r²SCAN run on FeO4U (space group Pbcn, #60) finished: ρ = 7.94 g/cc, E_hull (compound itself excluded from the hull) = 17 meV atom⁻¹, energy of cohesion = 6.32 eV/atom
r²SCAN run on HgZn3Te4 (space group Pmn21) finished: ρ = 6.26 g/cc, E_hull (compound itself excluded from the hull) = 10 meV atom⁻¹, energy of cohesion = 2.21 eV/atom
r²SCAN run on Mn2InSn (space group I4mm) finished: ρ = 7.18 g/cc, E_hull (compound itself excluded from the hull) = 9 meV atom⁻¹, energy of cohesion = 3.08 eV/atom, density of states at the Fermi level = 0.26 per eV per atom
r²SCAN run on rhombohedral Cr2S3 (space group R-3) finished: ρ = 3.86 g/cc, E_hull (compound itself excluded from the hull) = -51 meV atom⁻¹, energy of cohesion = 4.21 eV/atom [experiment: density 3.92 g/cm³ (rhombohedral, theoretical density); Cr2S3 (phase not stated): cohesive energy 4.05 eV per atom (heats of formation)]
r²SCAN run on ilmenite-type BiNaO3 finished: ρ = 6.49 g/cc, E_hull (compound itself excluded from the hull) = -20 meV atom⁻¹, energy of cohesion = 3.65 eV/atom [experiment: density 6.5 g/cm³ (given as relative density)]
r²SCAN+U run on Li3Ni5O10 (space group P1) finished: ρ = 4.76 g/cc, E_hull (compound itself excluded from the hull) = 40 meV atom⁻¹
r²SCAN+U run on V3O7 (space group C2/c) finished: ρ = 3.59 g/cc, E_hull (compound itself excluded from the hull) = 1 meV atom⁻¹ [experiment: density 3.58 g/cm³]
r²SCAN run on Ba2Mn2O5 (space group Imma) finished: ρ = 5.86 g/cc, E_hull (compound itself excluded from the hull) = 89 meV atom⁻¹, energy of cohesion = 5.25 eV/atom, density of states at the Fermi level = 0.11 per eV per atom
r²SCAN run on HfMn2 (space group P6_3/mmc, #194) finished: ρ = 10.07 g/cc, E_hull (compound itself excluded from the hull) = -81 meV atom⁻¹, energy of cohesion = 4.49 eV/atom, density of states at the Fermi level = 0.49 per eV per atom
r²SCAN run on MgO8Zn7 (space group Cm, #8) finished: ρ = 5.36 g/cc, E_hull (compound itself excluded from the hull) = 12 meV atom⁻¹, energy of cohesion = 3.96 eV/atom
r²SCAN+U run on La2MgNiO6 (space group R-3) finished: ρ = 6.65 g/cc, E_hull (compound itself excluded from the hull) = -9 meV atom⁻¹
r²SCAN run on ZnNi2O4 (space group I41/a) finished: ρ = 5.99 g/cc, E_hull (compound itself excluded from the hull) = -36 meV atom⁻¹, energy of cohesion = 4.44 eV/atom
r²SCAN+U+rVV10 run on Cl5CoK3 (space group Pnma, #62) finished: ρ = 2.41 g/cc, E_hull (compound itself excluded from the hull) = 5 meV atom⁻¹
r²SCAN+U+rVV10 run on Na2Cu(SO4)2·6H2O (space group P2_1/c, #14) finished: ρ = 2.34 g/cc, E_hull (compound itself excluded from the hull) = 7 meV atom⁻¹
r²SCAN run on Cu2MnSe4Si (space group Pmn2_1, #31) finished: ρ = 5.03 g/cc, E_hull (compound itself excluded from the hull) = 3 meV atom⁻¹, energy of cohesion = 3.74 eV/atom
r²SCAN run on GaO6Sr2Ta (space group I4/m, #87) finished: ρ = 7.07 g/cc, E_hull (compound itself excluded from the hull) = -35 meV atom⁻¹, energy of cohesion = 6.19 eV/atom